Simulation summary

We ran r²SCAN+rVV10 on trigonal As2Cd2Ra in P-3m1, no. 164 and found that its magnetization M is 0.00 Bohr magnetons per atom.
We ran r²SCAN+rVV10 on rhombohedral AgAu7CoCu2O2 in R3m, no. 160 and found that its magnetization M is 0.00 Bohr magnetons per atom.
When tetragonal ReTaTi2 in I4/mmm, no. 139 is calculated with DFT-r2SCAN, the magnetization M is 0.00 Bohr magnetons per atom.
We ran DFT-r2SCAN on rhombohedral LuS4SbTl2 in R-3m, no. 166 and found that its magnetization M is 0.00 Bohr magnetons per atom.
When phenakite-type Be2GeO4 is calculated with DFT-r2SCAN, the magnetization M is 0.00 Bohr magnetons per atom.
We ran DFT-HSE06 on YCuSe2 in P3m1 and found that its magnetization M is 0.00 Bohr magnetons per atom.
We ran r²SCAN+rVV10 on trigonal BiI2Li2 in P-3m1, no. 164 and found that its magnetization M is 0.00 Bohr magnetons per atom.
When tetragonal Cu2MgS4Sn in I-4, no. 82 is calculated with DFT-r2SCAN, the magnetization M is 0.00 Bohr magnetons per atom.
We ran r²SCAN+rVV10 on orthorhombic BNTi2 in Cmcm, no. 63 and found that its magnetization M is 0.00 Bohr magnetons per atom.
When TlCuSe in Pnma is calculated with r²SCAN+rVV10, the magnetization M is 0.00 Bohr magnetons per atom.
When monoclinic Br3Rb in P21, no. 4 is calculated with r²SCAN+rVV10, the magnetization M is 0.00 Bohr magnetons per atom.
We ran r²SCAN+rVV10 on Hg3SbF6 in P-3m1 and found that its magnetization M is 0.00 Bohr magnetons per atom.